Computed values

isolated system of one neutral silver atom and one neutral tungsten atom, lowest electronic state found, relative to the separated-atom limit by scalar-relativistic PBE0 (remark: not checked against measurements) → interaction energy (0.4 Å apart) 7796.2 eV, interaction energy (0.45 Å apart) 5382.9 eV, interaction energy (0.5 Å apart) 3805.4 eV, interaction energy (0.6 Å apart) 2053.7 eV, interaction energy (0.7 Å apart) 1174.6 eV, interaction energy (0.8 Å apart) 684.9 eV
isolated system of one neutral manganese atom and one neutral bismuth atom, lowest electronic state found, relative to the separated-atom limit by scalar-relativistic Hartree-Fock (remark: not checked against measurements; lacks spin-orbit coupling, which matters here) → interaction energy (1 Å apart) 208.0 eV, interaction energy (1.1 Å apart) 140.6 eV, interaction energy (1.2 Å apart) 95.47 eV, interaction energy (1.3 Å apart) 64.58 eV, interaction energy (1.4 Å apart) 43.75 eV, interaction energy (1.5 Å apart) 30.07 eV
an isolated pair of neutral La and Pt atoms, lowest electronic state found, relative to the separate atoms by scalar-relativistic r2SCAN (remark: not checked against measurements) → interaction energy (0.4 Å apart) 9163.9 eV, interaction energy (0.45 Å apart) 6399.3 eV, interaction energy (0.5 Å apart) 4618.5 eV, interaction energy (0.6 Å apart) 2548.2 eV, interaction energy (0.7 Å apart) 1458.0 eV, interaction energy (0.8 Å apart) 873.4 eV
an isolated pair of neutral Ge and Sr atoms, lowest electronic state found, relative to the separate atoms by scalar-relativistic ωB97M-V (remark: not checked against measurements) → interaction energy (2.2 Å apart) 1.436 eV, interaction energy (2.4 Å apart) 0.091 eV, interaction energy (2.6 Å apart) -0.729 eV
isolated system of one neutral molybdenum atom and one neutral platinum atom, lowest electronic state found, relative to the separated-atom limit by scalar-relativistic r2SCAN (remark: not checked against measurements; lacks spin-orbit coupling, which matters here) → interaction energy (1.8 Å apart) 1.204 eV, interaction energy (2 Å apart) -2.213 eV, interaction energy (2.2 Å apart) -3.098 eV
isolated system of one neutral aluminum atom and one neutral germanium atom, lowest electronic state found, relative to the separated-atom limit by scalar-relativistic MP2 (remark: not checked against measurements) → interaction energy (1.1 Å apart) 43.72 eV, interaction energy (1.2 Å apart) 29.72 eV, interaction energy (1.3 Å apart) 20.21 eV, interaction energy (1.4 Å apart) 13.57 eV, interaction energy (1.5 Å apart) 8.449 eV, interaction energy (1.6 Å apart) 4.982 eV
isolated system of one neutral neon atom and one neutral zirconium atom, lowest electronic state found, relative to the separated-atom limit by scalar-relativistic Hartree-Fock (remark: not checked against measurements) → interaction energy (1.1 Å apart) 46.02 eV, interaction energy (1.2 Å apart) 31.33 eV, interaction energy (1.3 Å apart) 21.20 eV, interaction energy (1.4 Å apart) 14.27 eV, interaction energy (1.5 Å apart) 9.608 eV, interaction energy (1.6 Å apart) 6.520 eV
an isolated pair of neutral Mn and La atoms, lowest electronic state found, relative to the separate atoms by scalar-relativistic ωB97M-V (remark: not checked against measurements) → interaction energy (0.7 Å apart) 649.0 eV, interaction energy (0.8 Å apart) 389.3 eV, interaction energy (0.9 Å apart) 231.4 eV, interaction energy (1 Å apart) 138.4 eV, interaction energy (1.1 Å apart) 83.83 eV, interaction energy (1.2 Å apart) 50.98 eV
isolated system of one neutral phosphorus atom and one neutral germanium atom, lowest electronic state found, relative to the separated-atom limit by scalar-relativistic PBE0 (remark: not checked against measurements) → interaction energy (0.2 Å apart) 9088.3 eV, interaction energy (0.25 Å apart) 5674.6 eV, interaction energy (0.3 Å apart) 3678.5 eV, interaction energy (0.35 Å apart) 2478.7 eV, interaction energy (0.4 Å apart) 1740.8 eV, interaction energy (0.45 Å apart) 1269.3 eV
isolated system of one neutral cobalt atom and one neutral indium atom, lowest electronic state found, relative to the separated-atom limit by scalar-relativistic LDA (remark: not checked against measurements) → interaction energy (1.3 Å apart) 36.47 eV, interaction energy (1.4 Å apart) 22.29 eV, interaction energy (1.5 Å apart) 13.36 eV, interaction energy (1.6 Å apart) 7.667 eV, interaction energy (1.8 Å apart) 1.124 eV, interaction energy (2 Å apart) -1.418 eV
isolated system of one neutral chlorine atom and one neutral hafnium atom, lowest electronic state found, relative to the separated-atom limit by scalar-relativistic PBE0 (remark: not checked against measurements) → interaction energy (0.7 Å apart) 533.6 eV, interaction energy (0.8 Å apart) 328.1 eV, interaction energy (0.9 Å apart) 204.6 eV
isolated system of one neutral sodium atom and one neutral lanthanum atom, lowest electronic state found, relative to the separated-atom limit by scalar-relativistic r2SCAN (remark: not checked against measurements) → interaction energy (0.5 Å apart) 1142.1 eV, interaction energy (0.6 Å apart) 672.9 eV, interaction energy (0.7 Å apart) 408.1 eV, interaction energy (0.8 Å apart) 248.9 eV
isolated system of one neutral hafnium atom and one neutral tantalum atom, lowest electronic state found, relative to the separated-atom limit by scalar-relativistic Hartree-Fock (remark: not checked against measurements; lacks spin-orbit coupling, which matters here) → interaction energy (1.1 Å apart) 160.0 eV, interaction energy (1.2 Å apart) 100.3 eV, interaction energy (1.3 Å apart) 63.45 eV, interaction energy (1.4 Å apart) 40.13 eV, interaction energy (1.5 Å apart) 25.39 eV, interaction energy (1.6 Å apart) 15.75 eV
isolated system of one neutral sodium atom and one neutral nickel atom, lowest electronic state found, relative to the separated-atom limit by scalar-relativistic ωB97M-V (remark: not checked against measurements) → interaction energy (0.15 Å apart) 10418.5 eV, interaction energy (0.2 Å apart) 5933.4 eV, interaction energy (0.25 Å apart) 3756.0 eV, interaction energy (0.3 Å apart) 2512.2 eV, interaction energy (0.35 Å apart) 1685.4 eV, interaction energy (0.4 Å apart) 1160.5 eV
isolated system of one neutral strontium atom and one neutral xenon atom, lowest electronic state found, relative to the separated-atom limit by scalar-relativistic CCSD(T) (remark: not checked against measurements) → interaction energy (1.5 Å apart) 53.86 eV, interaction energy (1.6 Å apart) 39.30 eV, interaction energy (1.8 Å apart) 21.29 eV, interaction energy (2 Å apart) 11.64 eV, interaction energy (2.2 Å apart) 6.380 eV, interaction energy (2.4 Å apart) 3.514 eV
an isolated pair of neutral Ca and Cr atoms, lowest electronic state found, relative to the separate atoms by scalar-relativistic CCSD(T) (remark: not checked against measurements) → interaction energy (1.2 Å apart) 30.79 eV, interaction energy (1.3 Å apart) 20.37 eV, interaction energy (1.4 Å apart) 13.65 eV, interaction energy (1.5 Å apart) 9.378 eV, interaction energy (1.6 Å apart) 6.789 eV, interaction energy (1.8 Å apart) 5.216 eV
an isolated pair of neutral Sr and Ba atoms, lowest electronic state found, relative to the separate atoms by scalar-relativistic r2SCAN (remark: not checked against measurements) → interaction energy (0.35 Å apart) 8212.9 eV, interaction energy (0.4 Å apart) 5620.8 eV, interaction energy (0.45 Å apart) 4019.2 eV, interaction energy (0.5 Å apart) 2983.1 eV, interaction energy (0.6 Å apart) 1732.2 eV, interaction energy (0.7 Å apart) 1021.6 eV
an isolated pair of neutral O and Sr atoms, lowest electronic state found, relative to the separate atoms by scalar-relativistic r2SCAN (remark: not checked against measurements) → interaction energy (1.6 Å apart) -3.055 eV
isolated system of one neutral magnesium atom and one neutral arsenic atom, lowest electronic state found, relative to the separated-atom limit by scalar-relativistic ωB97M-V (remark: not checked against measurements) → interaction energy (0.5 Å apart) 800.2 eV, interaction energy (0.6 Å apart) 470.9 eV, interaction energy (0.7 Å apart) 276.9 eV, interaction energy (0.8 Å apart) 164.7 eV, interaction energy (0.9 Å apart) 101.9 eV, interaction energy (1 Å apart) 65.86 eV
isolated system of one neutral carbon atom and one neutral krypton atom, lowest electronic state found, relative to the separated-atom limit by scalar-relativistic ωB97M-V (remark: not checked against measurements) → interaction energy (0.125 Å apart) 10187.9 eV, interaction energy (0.15 Å apart) 7342.4 eV, interaction energy (0.2 Å apart) 4225.1 eV, interaction energy (0.25 Å apart) 2712.5 eV, interaction energy (0.3 Å apart) 1860.6 eV, interaction energy (0.35 Å apart) 1289.7 eV
an isolated pair of neutral Sr and Bi atoms, lowest electronic state found, relative to the separate atoms by scalar-relativistic Hartree-Fock (remark: not checked against measurements; lacks spin-orbit coupling, which matters here) → interaction energy (1.1 Å apart) 202.0 eV, interaction energy (1.2 Å apart) 138.9 eV, interaction energy (1.3 Å apart) 97.01 eV, interaction energy (1.4 Å apart) 68.46 eV, interaction energy (1.5 Å apart) 48.65 eV, interaction energy (1.6 Å apart) 34.80 eV
isolated system of one neutral zirconium atom and one neutral mercury atom, lowest electronic state found, relative to the separated-atom limit by scalar-relativistic MP2 (remark: not checked against measurements) → interaction energy (1.5 Å apart) 33.84 eV, interaction energy (1.6 Å apart) 23.05 eV, interaction energy (1.8 Å apart) 10.69 eV, interaction energy (2 Å apart) 4.802 eV, interaction energy (2.2 Å apart) 1.978 eV, interaction energy (2.4 Å apart) 0.682 eV
isolated system of one neutral boron atom and one neutral rhenium atom, lowest electronic state found, relative to the separated-atom limit by scalar-relativistic ωB97M-V (remark: not checked against measurements; lacks spin-orbit coupling, which matters here) → interaction energy (1.3 Å apart) 5.665 eV, interaction energy (1.4 Å apart) 1.751 eV, interaction energy (1.5 Å apart) -0.511 eV, interaction energy (1.6 Å apart) -1.713 eV
isolated system of one neutral chromium atom and one neutral tellurium atom, lowest electronic state found, relative to the separated-atom limit by scalar-relativistic MP2 (remark: not checked against measurements) → interaction energy (1.6 Å apart) 12.60 eV, interaction energy (1.8 Å apart) 3.977 eV, interaction energy (2 Å apart) 0.060 eV, interaction energy (2.2 Å apart) -1.514 eV
isolated system of one neutral gallium atom and one neutral platinum atom, lowest electronic state found, relative to the separated-atom limit by scalar-relativistic CCSD(T) (remark: not checked against measurements; lacks spin-orbit coupling, which matters here) → interaction energy (1.6 Å apart) 7.222 eV, interaction energy (1.8 Å apart) -0.283 eV, interaction energy (2 Å apart) -2.968 eV
isolated system of one neutral iron atom and one neutral xenon atom, lowest electronic state found, relative to the separated-atom limit by scalar-relativistic MP2 (remark: not checked against measurements; less sure, as one determinant describes the pair poorly) → interaction energy (1.2 Å apart) 71.32 eV, interaction energy (2.4 Å apart) 1.135 eV
isolated system of one neutral boron atom and one neutral iron atom, lowest electronic state found, relative to the separated-atom limit by scalar-relativistic Hartree-Fock (remark: not checked against measurements) → interaction energy (0.1 Å apart) 9356.0 eV, interaction energy (0.125 Å apart) 6540.4 eV, interaction energy (0.15 Å apart) 4786.6 eV, interaction energy (0.2 Å apart) 2763.0 eV, interaction energy (0.25 Å apart) 1703.1 eV, interaction energy (0.3 Å apart) 1110.1 eV
isolated system of one neutral carbon atom and one neutral vanadium atom, lowest electronic state found, relative to the separated-atom limit by scalar-relativistic MP2 (remark: not checked against measurements) → interaction energy (0.35 Å apart) 856.1 eV, interaction energy (0.4 Å apart) 616.4 eV, interaction energy (0.45 Å apart) 456.8 eV, interaction energy (0.5 Å apart) 342.1 eV, interaction energy (0.6 Å apart) 188.4 eV, interaction energy (0.7 Å apart) 102.4 eV
isolated system of one neutral hydrogen atom and one neutral rhodium atom, lowest electronic state found, relative to the separated-atom limit by scalar-relativistic Hartree-Fock (remark: not checked against measurements) → interaction energy (0.05 Å apart) 8507.1 eV, interaction energy (0.07 Å apart) 5318.6 eV, interaction energy (0.1 Å apart) 3102.9 eV, interaction energy (0.125 Å apart) 2146.5 eV, interaction energy (0.15 Å apart) 1556.8 eV, interaction energy (0.2 Å apart) 912.8 eV
isolated system of one neutral nitrogen atom and one neutral calcium atom, lowest electronic state found, relative to the separated-atom limit by scalar-relativistic LDA (remark: not checked against measurements; the basis may hold a barely bound electron too tightly) → interaction energy (0.5 Å apart) 378.2 eV
isolated system of one neutral iron atom and one neutral barium atom, lowest electronic state found, relative to the separated-atom limit by scalar-relativistic CCSD(T) (remark: not checked against measurements) → interaction energy (1.5 Å apart) 14.03 eV, interaction energy (1.6 Å apart) 8.823 eV, interaction energy (1.8 Å apart) 3.261 eV
an isolated pair of neutral B and Cs atoms, lowest electronic state found, relative to the separate atoms by scalar-relativistic CCSD(T) (remark: not checked against measurements) → interaction energy (1.2 Å apart) 31.02 eV, interaction energy (1.3 Å apart) 20.81 eV, interaction energy (1.4 Å apart) 14.02 eV, interaction energy (1.5 Å apart) 9.520 eV, interaction energy (1.6 Å apart) 6.498 eV, interaction energy (1.8 Å apart) 2.949 eV